First-principles data

YIn2N3 [C2/c], -3% biaxial strain in the (001) plane; PBE0@PBE; calculated band-gap energy: 2.68 eV
CaNa2OF2 [P4/mmm], uniaxially strained by +0.5% along [001]; revPBE+D3(BJ); calculated band-gap energy: 2.46 eV
TiSiO4 (titanium orthosilicate) [Cmmm]; GW (G0W0 from LDA); calculated band-gap energy: 2.79 eV
MoW3Se8 [Pmm2], (010) in-plane biaxial strain of +4.5%; HSE06@PBE; calculated band-gap energy: 0.94 eV
AgLaOSe [P3m1]; HSE06 hybrid DFT; calculated band-gap energy: 0.94 eV
Hg4Mg2S5Se [P3m1]; HSE06@PBE; calculated band-gap energy: 0.96 eV
Al3GaIn2P6 [P-4m2], (110) in-plane biaxial strain of -3%; DFT (PBE); calculated band-gap energy: 1.32 eV
ZnMg5O6 [P2/m], shear strain of +0.75% between the [001] and [100] directions; DFT (PBE); calculated band-gap energy: 3.41 eV